DFT results

We ran EV93 on Mg<sub>4</sub>SSe<sub>2</sub>Te (P-4m2) (uniaxial strain ε = +1.6% along [110]) and found that its orientationally averaged electronic relative permittivity ε<sub>r</sub>,∞ is 4.387 and its long-wavelength index of refraction (isotropic average) is 2.095. We ran PBEsol on Ag4TeS7 (P1) (+1.2% biaxial strain in the (001) plane) (remark: doubtful) and found that its orientationally averaged electronic relative permittivity ε<sub>r</sub>,∞ is 9.827 and its long-wavelength index of refraction (isotropic average) is 3.135. When Be<sub>3</sub>ZnSe<sub>4</sub> (P-43m) is calculated with r2SCAN+D3(BJ), the orientationally averaged electronic relative permittivity ε<sub>r</sub>,∞ is 5.791, the long-wavelength index of refraction (isotropic average) is 2.406 and the birefringence n<sub>∥</sub> − n<sub>⊥</sub> relative to the optic axis is 0.000. When 6H-Ba<sub>3</sub>SrTa<sub>2</sub>O<sub>9</sub> is calculated with r2SCAN, the orientationally averaged electronic relative permittivity ε<sub>r</sub>,∞ is 3.707, the long-wavelength index of refraction (isotropic average) is 1.925 and the birefringence n<sub>∥</sub> − n<sub>⊥</sub> relative to the optic axis is -0.085. When InSiO<sub>3</sub> (P-31m) is calculated with r2SCAN, the orientationally averaged electronic relative permittivity ε<sub>r</sub>,∞ is 3.475, the long-wavelength index of refraction (isotropic average) is 1.864 and the birefringence n<sub>∥</sub> − n<sub>⊥</sub> relative to the optic axis is 0.029. We ran AK13 on CsHO (Cmc21) (-1.5% biaxial strain in the (001) plane) and found that its orientationally averaged electronic relative permittivity ε<sub>r</sub>,∞ is 2.537 and its long-wavelength index of refraction (isotropic average) is 1.593. We ran AM05 on Cs<sub>2</sub>SnF<sub>6</sub> (P-3m1) and found that its orientationally averaged electronic relative permittivity ε<sub>r</sub>,∞ is 2.266, its long-wavelength index of refraction (isotropic average) is 1.505 and its birefringence n<sub>∥</sub> − n<sub>⊥</sub> relative to the optic axis is -0.022. When Bi<sub>4</sub>O<sub>7</sub> (P-1) (biaxially strained by +3% in the (100) plane) is calculated with PBEsol (remark: doubtful), the orientationally averaged electronic relative permittivity ε<sub>r</sub>,∞ is 6.965 and the long-wavelength index of refraction (isotropic average) is 2.639. We ran r2SCAN on La<sub>2</sub>InGaO<sub>6</sub> (R-3) and found that its orientationally averaged electronic relative permittivity ε<sub>r</sub>,∞ is 4.586, its long-wavelength index of refraction (isotropic average) is 2.142 and its birefringence n<sub>∥</sub> − n<sub>⊥</sub> relative to the optic axis is -0.091. When NaAu<sub>3</sub>TiS<sub>4</sub> (P-43m) is calculated with PBEsol (remark: doubtful), the orientationally averaged electronic relative permittivity ε<sub>r</sub>,∞ is 8.325 and the long-wavelength index of refraction (isotropic average) is 2.885. When NaCl-type TlI (cell parameters taken from TlAt) is calculated with PBEsol, the orientationally averaged electronic relative permittivity ε<sub>r</sub>,∞ is 6.161, the long-wavelength index of refraction (isotropic average) is 2.482 and the birefringence n<sub>∥</sub> − n<sub>⊥</sub> relative to the optic axis is 0.000. Measurements on unstrained TlI (Cmcm) find an electronic permittivity of 7.7 (square of refractive index, labelled sodium D line) and a refractive index of 2.72 (at 650 nm, 298 K). We ran r2SCAN on Cs<sub>2</sub>Rb<sub>2</sub>OBr<sub>2</sub> (I4/mmm) and found that its orientationally averaged electronic relative permittivity ε<sub>r</sub>,∞ is 2.651 and its long-wavelength index of refraction (isotropic average) is 1.628. When BiSb3S4Te2 (Cm) is calculated with r2SCAN+D3(BJ) (remark: doubtful), the orientationally averaged electronic relative permittivity ε<sub>r</sub>,∞ is 17.85 and the long-wavelength index of refraction (isotropic average) is 4.225. We ran r2SCAN on Mg5SeS2Te2 (Imm2) and found that its orientationally averaged electronic relative permittivity ε<sub>r</sub>,∞ is 4.473 and its long-wavelength index of refraction (isotropic average) is 2.115. We ran EV93 on Ruddlesden-Popper Ba2ZrO4 (I4/mmm) (-3% biaxial strain in the (001) plane) and found that its orientationally averaged electronic relative permittivity ε<sub>r</sub>,∞ is 4.380, its long-wavelength index of refraction (isotropic average) is 2.093 and its birefringence n<sub>∥</sub> − n<sub>⊥</sub> relative to the optic axis is 0.002. When Mg<sub>2</sub>HgZnTe<sub>4</sub> (Pmm2) is calculated with PBEsol (remark: doubtful), the orientationally averaged electronic relative permittivity ε<sub>r</sub>,∞ is 8.389 and the long-wavelength index of refraction (isotropic average) is 2.896.